Calculated properties

r²SCAN+U gives SrTiO2 (space group P4/nmm) an enthalpy of formation of -2.87 eV atom⁻¹.

r2SCAN predicts that TiCo5Bi (space group P-3) (remark: the magnetic order is undecided) has a magnetic moment per atom of 1.06 μ_B/atom.

r²SCAN+rVV10 gives Mg3In2Te6 (space group C2) a G-modulus of 14 GPa and an E of 35 GPa.

r2SCAN gives BaB2C4 (space group Cmcm) an enthalpy of formation of -0.29 eV atom⁻¹.

r2SCAN gives Fe3CuAl4 (space group I4/mmm) a bulk elastic modulus of 124 GPa.

r2SCAN gives MnRhB(001) surface (space group Pnma) a surface energy of 2.03 J/m2.

r2SCAN predicts that GdIn3O6 (space group Pc) (remark: the magnetic order is undecided) has a largest site-resolved magnetic moment of 6.84 μB, a μ0M of 0.00 T and an energy change from FM to the most stable non-FM ordering of -1 meV per magnetic atom.

self-consistent phonons (a learned potential corrected by r²SCAN, on DFT's structure as the potential relaxed it when warm) predicts that Li5BO4 (space group Pmmn) (temperature: 300) has a lowest static mode wavenumber in the superlattice at 300 K from SCPH using an r2SCAN-corrected machine-learned force field of 117 cm⁻¹, a static ω of the softest cell-doubling phonon (T = 300 K, SCPH, r²SCAN-corrected ML potential) of 117 cm⁻¹, a static ω(Γ) of the lowest optical branch at T = 300 K (SCPH, ML potential corrected to r2SCAN) of 166 cm⁻¹, a σ^A (300 K, SCPH, r²SCAN-corrected MLIP, incl. zero-point motion) of 0.26, a SCPH atomic volume at 300 K using an r2SCAN-corrected potential of 8.12 A^3/atom and a vibrational free energy at 300 K from SCPH with an r2SCAN-corrected potential of 81.9 meV atom⁻¹.

r²SCAN+rVV10 gives YBiSnO6 (space group P-1) a density of 7.46 g/cc, a formation energy with respect to competing phases of 30 meV atom⁻¹ and an energy of cohesion of 5.20 eV atom⁻¹.

r2SCAN gives FeScO3 (space group Cm) an atomic volume of 11.4 A^3/atom.

r2SCAN predicts that Ba5CuC2O2 (space group Pm) has a density of 4.58 g/cc, a formation energy with respect to competing phases of 48 meV atom⁻¹, an energy of cohesion of 4.61 eV atom⁻¹ and an electronic density of states at the Fermi level N(EF) of 0.19 per eV per atom.

r2SCAN predicts that Zr2CN (space group R-3m) has a bulk elastic modulus of 247 GPa.

HSE06 predicts that Cs6MgGe6Si2 (space group Pbca) has an atomic volume of 42.9 A^3/atom.

r2SCAN gives TiMnSn4 (space group P6222) an enthalpy of formation of -0.11 eV atom⁻¹.

r²SCAN+U predicts that BaTi2O4 (space group Cm) (remark: the magnetic order is undecided) has a magnetic moment per atom of 0.02 μ_B/atom.

r2SCAN gives LiSc3Ga2H4 (space group P4/mmm) a magnetic moment per atom of 0.00 μ_B/atom.

r²SCAN+U gives LaCo2AlO5 (space group P3) a magnetic moment per atom of 0.00 μ_B/atom.

r2SCAN predicts that YMn2Co (space group Pnma) has a density of 6.10 g/cc, a formation energy with respect to competing phases of 120 meV atom⁻¹, an energy of cohesion of 3.88 eV atom⁻¹ and an electronic density of states at the Fermi level N(EF) of 0.65 per eV per atom.

r2SCAN gives Sr3V2MoGe3 (space group P21/m) an enthalpy of formation of -0.47 eV atom⁻¹.

r2SCAN gives Ir4B (space group P21/m) a density of 19.75 g/cc, an energy of cohesion of 7.02 eV atom⁻¹ and an electronic density of states at the Fermi level N(EF) of 0.534 per eV per atom.

r2SCAN gives Mn2GaPo (space group I4/mmm) a largest site-resolved magnetic moment of 3.93 μB, a μ0M of 0.00 T, a magnitude of the spin polarization at the Fermi level of 0.00 % and an energy change from FM to the most stable non-FM ordering of -140 meV per magnetic atom.

r²SCAN+U gives SrAcFeReO6 (space group P4/mmm) an atomic volume of 12.8 A^3/atom.

G0W0 from HSE06 predicts that Rb2Ba2OTe2 (space group I4/mmm) has a minimum direct energy gap Eg from HSE06-based G₀W₀ of 4.48 eV and a smallest vertical gap relative to the band gap Eg, both from HSE06-based G₀W₀ of 0.00 eV.

r2SCAN gives FeCoP (space group F-43m) a largest site-resolved magnetic moment of 1.73 μB, a μ0M of 0.00 T, a magnitude of the spin polarization at the Fermi level of 0.00 % and an energy change from FM to the most stable non-FM ordering of -14 meV per magnetic atom.

r²SCAN+rVV10 gives Mn2HfSe4 (space group Pbam) a magnetic moment per atom of 0.00 μ_B/atom.

r²SCAN+rVV10 predicts that CuNi4Se5 (space group Cmc21) has an enthalpy of formation of -0.32 eV atom⁻¹.

r²SCAN+U gives K2CoO3 (space group Cmcm) a density of 2.85 g/cc and a formation energy with respect to competing phases of 31 meV atom⁻¹.

r2SCAN gives PuCmFe4 (space group R-3m) a density of 12.01 g/cc, a formation energy with respect to competing phases of 23 meV atom⁻¹, an energy of cohesion of 4.26 eV atom⁻¹ and an electronic density of states at the Fermi level N(EF) of 0.94 per eV per atom.

r2SCAN predicts that V2PdAu2 (space group C2/m) has a magnetic moment per atom of 0.00 μ_B/atom.

r2SCAN gives AuGaSiF6 (space group P-421m) a magnetic moment per atom of 0.00 μ_B/atom.

PBEsol predicts that TiV2Al (space group I4/mmm) has a G-modulus of 38.5 GPa and an E of 107 GPa.

r²SCAN+U predicts that Ba2GaF7 (space group C2/c) (no spin) has an atomic volume of 15.5 A^3/atom.